DFT results

When ordered Sc0.25Ga0.25Al0.5N in Cmmm is calculated with PET-OMAD-S (machine-learned potential), the shear modulus (Hill average) is 159.6 GPa, the Young's modulus (Hill average) is 393.6 GPa, the Poisson's ratio (Hill average) is 0.233, the longitudinal speed of sound in a polycrystal is 9.593 km/s, the transverse speed of sound in a polycrystal is 5.658 km/s and the elastic Debye temperature is 885.8 K.
We ran r2SCAN meta-GGA on strontium gallate (SrGa2O4) in P21/m and found that its shear modulus (Hill average) is 69.10 GPa, its Young's modulus (Hill average) is 178.2 GPa, its Poisson's ratio (Hill average) is 0.290, its longitudinal speed of sound in a polycrystal is 6.401 km/s and its transverse speed of sound in a polycrystal is 3.482 km/s.
We ran PET-MAD-S 1.6 (machine-learned potential) on Ag2PbSnCl6 in R3 and found that its shear modulus (Hill average) is 2.74 GPa, its Young's modulus (Hill average) is 7.88 GPa, its elastic constant C11 is 29.52 GPa, its elastic constant C12 is 25.97 GPa, its elastic constant C13 is 17.95 GPa and its elastic constant C33 is 19.27 GPa.
We ran PET-OMat-S (machine-learned potential) on CdSn3Te4 in P4/mmm and found that its shear modulus (Hill average) is 20.40 GPa, its Young's modulus (Hill average) is 52.36 GPa, its elastic constant C11 is 64.44 GPa, its elastic constant C12 is 38.87 GPa, its elastic constant C13 is 16.31 GPa and its elastic constant C33 is 91.15 GPa.